A P_S center in ordered SnS0.5Se1.5 in P2/m, #10 (substituted fraction x = 1/4) was studied in PBE+D3(BJ) (remark: doubtful), where its substitution energy equals 1.9 eV.
A Sn_In center in In1 N5 Sc2 Y2 in R3m, #160 (substituted fraction x = 1/4) was studied in DFT-PBEsol (remark: doubtful), where its substitution energy equals 0.0 eV.
An As_Si center in Al1 Co1 Mn1 Si1 in F-43m, #216 (substituted fraction x = 1/8) was studied in MACE-MPA-0 (machine-learned potential), where its substitution energy equals 1.4 eV.
Within DFT (r2SCAN), a Se_F center in F1 Ta2 in Fmmm, #69 (substituted fraction x = 1/12) is found to have a substitution energy of 2.6 eV.
Within PBE+D3, Cl substituting for S (6-fold site) in Sb2S3 in R-3m (under -0.5% of biaxial strain in the (0001) plane, 1 in 21) is found to have a substitution energy of 0.1 eV.
Within DFT-PBEsol, an As_C center in C1 Ge1 Si2 in R3m, #160 (substituted fraction x = 1/7) (remark: doubtful) is found to have a substitution energy of -0.7 eV.
Se substituting for O in La6In2CO in P4/mmm (1 in 4) was studied in PBE+D3 (remark: doubtful: it includes the strain energy of another functional's geometry), where its substitution energy equals 3.5 eV.
A N_C center in carbon in R-3m, #166 (+0.5% (111) epitaxial strain, dopant fraction 1/32) was studied in DFT-PBEsol, where its substitution energy equals 4.1 eV.
Within DFT-PBE, a Cu_Pt center (site 2 of 3) in Al6 Ni1 Pt3 in P3m1, #156 (substituted fraction x = 1/9) (remark: doubtful: it includes the strain energy of another functional's geometry) is found to have a substitution energy of 1.8 eV.
A Nb_Zr center in H7 O1 Zr4 in P-43m, #215 (substituted fraction x = 1/8) was studied in DFT-PBE, where its substitution energy equals 1.5 eV.
A Sb_Ge center in ordered Ge0.125Si0.875 in R3m, #160 (substituted fraction x = 1/4) was studied in DFT-PBEsol (remark: doubtful: it includes the strain energy of another functional's geometry), where its substitution energy equals 0.9 eV.
Within DFT-PBE, a Ga_Si center in 3C-silicon carbide (substituted fraction x = 1/16) (remark: doubtful: it includes the strain energy of another functional's geometry) is found to have a substitution energy of 2.6 eV.
A Hg_Zn center in Al5 Zn2 in C2/m, #12 (substituted fraction x = 1/10) was studied in PET-OMat-S (machine-learned potential), where its substitution energy equals 0.5 eV.
Vanadium incorporated on the Ti sublattice (site 7 of 7) in ordered Hf0.125Ti0.875Si in Pm, #6 (substituted fraction x = 1/14) was studied in r2SCAN+D3(BJ) (remark: doubtful: it includes the strain energy of another functional's geometry), where its substitution energy equals 0.9 eV.
Sb substituting for Sn in SnSi5Ge6 in C2 (1 in 4) was studied in DFT (LDA) (remark: doubtful: it includes the strain energy of another functional's geometry), where its substitution energy equals 0.7 eV.
A Se_P center (next to 3 Al and 1 Ga) in Al1 Ga2 P3 in P6_3mc, #186 (substituted fraction x = 1/18) was studied in DFT-PBEsol, where its substitution energy equals 0.6 eV.
A N_C center in monoclinic calcium acetylide-II (substituted fraction x = 1/16) was studied in RPBE (remark: doubtful: it includes the strain energy of another functional's geometry), where its substitution energy equals -0.8 eV.